compound & space group & case & method & remark & lattice parameter a [angstrom] & unit cell dimension c [angstrom] & mean dopant–neighbour distance over the 12 closest atoms [angstrom] & relative change in volume per atom [%] \\
\hline
L10 FeNi & P4/mmm, No. 123 & vanadium replacing nickel, 25% V doping & r2SCAN & doubtful & 2.546 & 3.551 & 2.534 & 3.145 \\